| formula | space group | case | method | remark | result |
|---|---|---|---|---|---|
| Ge<sub>3</sub>As<sub>2</sub>Se<sub>6</sub> | No. 166 | (0001)-oriented surface, Se termination above As, from the bulk band edges | DFT-HSE06 | - | ionization energy 4.8 eV |
| GdTl3 | Pm-3m | (110) surface, ending in half a plane of Tl over GdTl | DFT-r2SCAN | - | outer atoms move out from slab middle (Tl) -0.04 Å |
| La<sub>3</sub>NiIr<sub>2</sub>Zn<sub>3</sub> | No. 189 | (11-20)-oriented surface, half a layer of Zn termination above 2 Zn | DFT-r2SCAN | - | work function 4.1 eV |
| YTiSi | No. 129 | (100)-oriented surface, YTiSi termination above YTiSi | DFT-r2SCAN | - | work function 3.5 eV |
| Ni3In | P63/mmc | dilute Y solute | DFT-r2SCAN | it replaces In; with a chemical potential of -0.44 eV for the replaced atom | heat of solution from its element -0.81 eV |
| Ba(PF<sub>6</sub>)F | No. 2 | point defect V<sub>F</sub>, site 2i at 0.28 0.59 0.59 | r2SCAN with HSE06 band edges | - | transition level above valence band (+1/-1) 5.21 eV; transition level below conduction band (+1/-1) 3.47 eV |
| CsK<sub>2</sub>Sc(PO<sub>4</sub>)<sub>2</sub> | No. 164 | (10-10)-oriented surface, K (out of KPO) termination above O, PO (out of KPO) and 2 O, from the bulk band edges | DFT-HSE06 | - | ionization energy 5.8 eV |
| orthorhombic Ti<sub>3</sub>Sn | - | (110)-oriented surface, Ti termination above Sn | DFT-r2SCAN | - | moment within spheres of topmost atoms (Ti) 0.99 μB |
| double perovskite Ca<sub>2</sub>InNbO<sub>6</sub> | - | (010)-oriented surface, O termination above O and Ca | DFT-r2SCAN | - | filled surface states above valence top 0.94 eV; empty surface states below conduction bottom 0.10 eV; tensile surface stress averaged over directions 0.4 N/m |
| LiInSe<sub>2</sub> | No. 33 | point defect Se<sub>i</sub> | r2SCAN+rVV10 with HSE06 band edges | - | zero phonon line (electron capture at charge +1) 2.10 eV; relaxation energy (electron capture at charge +1) 0.46 eV; emission peak if radiative (electron capture at charge +1) 1.64 eV; emission width at 300 K (electron capture at charge +1) 0.38 eV |
| AlV<sub>3</sub>O<sub>9</sub> | No. 15 | point defect v<sub>V</sub>, site 8f at 0.12 0.1 0.18 | r2SCAN with HSE06 band edges | further charges may be stable | unpaired electrons (charge +1) 2; unpaired electrons (charge -1) 2; unpaired electrons (charge -2) 1; unpaired electrons (charge -3) 0.00 |
| m-ZrO<sub>2</sub> | - | La<sub>Zr</sub>–Hf<sub>Zr</sub> complex | DFT-HSE06 | the host may rearrange around La_Zr(+2) | binding energy (positive if they attract) (Hf_Zr(0) + La_Zr(+2) → Hf_Zr–La_Zr(+2)) 0.02 eV |
| Tm<sub>6</sub>Cu<sub>16</sub>Al<sub>7</sub> | No. 225 | isolated Sn impurity | DFT-r2SCAN | it replaces Al | heat of solution at saturation 0.62 eV; change of volume 7.3 Å³ per solute atom |
| ordered Mg<sub>0.5</sub>Hg<sub>0.25</sub>Cd<sub>0.25</sub>S | No. 121 | (102)-oriented surface, Mg<sub>2</sub>HgCdS<sub>4</sub> termination above Mg<sub>2</sub>HgCdS<sub>4</sub> | DFT-r2SCAN | - | outer atoms move out from slab middle (S) 0.13 Å; outer atoms move out from slab middle (Mg) -0.43 Å; outer atoms move out from slab middle (Cd) -0.42 Å; outer atoms move out from slab middle (Hg) -0.44 Å |
| rock-salt CdS | Fm-3m | Cl on S's site, in the growth that favours it most | r2SCAN with HSE06 band edges | Its formation energy is below zero at every Fermi level, so either the crystal takes up this defect in bulk, or a competing phase that would limit it isn't listed | formation energy with Fermi level in mid gap -0.73 eV |
| tungstenite (WS<sub>2</sub>) | No. 194 | V<sub>S</sub>–Mo<sub>W</sub> complex | DFT-r2SCAN | - | lowest energy found relative to the nearest pair (charge 0, 3.96 Å apart) 0.02 eV; lowest energy found relative to the nearest pair (charge 0, 4.6 Å apart) 0.01 eV; lowest energy found relative to the nearest pair (charge 0, 5.06 Å apart) -0.02 eV |
| zinc-blende Si<sub>0.5</sub>Ge<sub>0.5</sub> | - | O<sub>i</sub>–H<sub>i</sub> complex, an ordered alloy | DFT-HSE06 | - | binding energy (positive if they attract) (Fermi level at the valence band's top) 0.59 eV; binding energy (positive if they attract) (Fermi level at mid-gap) 0.48 eV; binding energy (positive if they attract) (Fermi level at the conduction band's bottom) 0.23 eV; binding energy (positive if they attract) (between neutral defects) 0.51 eV |
| cubic Sc2O3 | Ia-3 | Al on Sc's site next to F on O's site | PBE0 | - | transition level above valence band (+1/0) 5.74 eV; transition level above valence band (0/-1) 5.79 eV |
| Cu<sub>2</sub>SnTe<sub>3</sub> | No. 44 | (011)-oriented surface, half a layer of Cu termination above Te | r2SCAN+rVV10 | - | mean surface energy 0.52 J/m²; mean tensile surface stress averaged over directions 0.0 N/m |
| KGeH<sub>3</sub> | No. 11 | point defect V<sub>H</sub>, site 2e at 0.72 0.25 0.84 | r2SCAN with HSE06 band edges | From another starting structure this defect rearranged the whole cell, so a lower form exists, its energies are upper limits, and its levels may be wrong | zero phonon line (hole capture at charge -1) 2.20 eV; relaxation energy (hole capture at charge -1) 0.48 eV; mean phonon energy (hole capture at charge -1) 53 meV; lower bound on the Huang Rhys factor (hole capture at charge -1) 9.1; classical barrier to nonradiative capture (hole capture at charge -1) 1.54 eV; emission peak if radiative (hole capture at charge -1) 1.72 eV |
| B2 NiSi | Pm-3m | (111) surface, ending in half a plane of Ni over Si | DFT-r2SCAN | - | outer atoms move out from slab middle (Ni) -0.66 Å |
| AgGaTeSe | Cc | (110) surface, ending in Se over Ga and, on the other side, ending in Ag over Te and Ag | r2SCAN+rVV10 | - | mean surface energy 0.46 J/m²; mean tensile surface stress averaged over directions 0.1 N/m |
| K2PdAs2 | Cmcm | (010) surface, ending in K over 2 As | r2SCAN+rVV10 | - | surface energy 0.3 J/m2 |
| C<sub>22</sub>H<sub>24</sub>CuN<sub>4</sub>O<sub>4</sub> | No. 2 | (11-1)-oriented surface, O (out of CONH) termination above half a layer of C<sub>2</sub>O<sub>2</sub>H<sub>4</sub>, 2 C, CH<sub>3</sub>, CNH (out of CONH) and CH | r2SCAN+rVV10 | - | moment within spheres of topmost atoms (Cu) 0.50 μB |